- amorphous SiO2 with 4.1 OH per nm², reaction O-H* + O-ZnMe* → (O)2Zn* + CH4 (later ligand exchange; following O-H* + ZnMe2 → O-ZnMe* + CH4; the grafted Zn is bonded to one O of the surface), 1.45 nm² cell: r2SCAN+rVV10 (remark: may be largely strain; one patch of a glass that a learned potential made) length of the new Zn-O bond in the product 1.79 Å